Task: estimate the r²SCAN result for Mg segregated at the Σ5 (210)[001] symmetric tilt grain boundary in bcc Mo (0.89 nm² per solute atom) (remark: not checked against measurements).
Answer: surface segregation energy from a substitutional site in bulk Mo, solute left at its as-cleaved site (negative if bound) -1.33 eV